| Compound | Space group | Case | Theory | Remark | Result |
|---|---|---|---|---|---|
| theta-alumina | - | N–Si defect pair (NO–SiAl), charge +1, spin 1/2, on the Al site with 4 O at a mean 1.77 Å and the O site with 3 Al at a mean 1.79 Å, about C1 symmetry, nucleus: O with 3 Al at 1.77 to 1.88 Å, 2.58 Å from the atom with the most spin | DD-PBE0 on HSE06 geometries | - | Fermi contact hyperfine coupling a$_{iso}$ of ¹⁷O -23.2 MHz; ¹⁷O anisotropic HFCC A$_{aniso}$ (A∥ = A$_{iso}$ + 2A_aniso) -10.5 MHz; ¹⁷O C$_Q$ 2.97 MHz; local spin population from Voronoi analysis 0.058 electrons |
| monoclinic hafnium oxide | P2$_1$/c | Os-on-Hf substitution (OsHf), charge +1, spin 3/2, about C1 symmetry, nucleus: O with 1 Os at 1.94 Å and 2 Hf at 2.11 Å, 1.94 Å from the atom with the most spin | r²SCAN on HSE06 geometries | in a test radical the isotropic part was over 25% off the all-electron value | Fermi contact hyperfine coupling a$_{iso}$ of ¹⁷O -6.04 MHz; ¹⁷O anisotropic HFCC A$_{aniso}$ (A∥ = A$_{iso}$ + 2A_aniso) -3.94 MHz |